DFT results

Formula & Symmetry & Case & Theory & Result \\
\hline
Li18Si7Ge & P3m1 & - & PET-OMat-S (machine-learned potential) & formation energy per atom -0.26 eV/atom \\
Al2AsGaSb2 (11-20) surface & P3m1 & film 8.6 angstroms in thickness & HSE06@PBE & valence band maximum below the vacuum level 5.20 eV \\
ordered Zr0.5Ti0.5O2 (100) surface & I-4m2 & film 5.8 angstroms in thickness & DFT-PBE & valence band maximum below the vacuum level 6.65 eV \\
orthorhombic platinum monosilicide & Pnma & neutral silicon vacancy, Pt-rich environment, 32 atoms per supercell & PET-MAD-S 1.6 (machine-learned potential) & formation enthalpy -0.49 eV \\
CuAlTe2 (copper aluminium ditelluride) & I-42d & - & SevenNet-0 (machine-learned potential) & volume 28.0 Å^3/atom \\
Pt2STe2Se & P3m1 & - & PBE+D3(BJ) & volume 20.8 Å^3/atom \\
Cd6S5Se & P3m1 & Bi substituting for Cd (site 3 of 6), 1 in 18 & DFT-PBE & substitution energy E_sub 2.02 eV \\
AlInO3 & R32 & - & SevenNet-l3i5+D3(BJ) (machine-learned potential) & C44 82.62 GPa; polycrystalline Poisson's ratio ν (Hill average) 0.307; longitudinal sound speed in the polycrystalline material 7.295 km/s; speed of sound (shear waves, polycrystal) 3.852 km/s; θD from elastic constants 581.6 K \\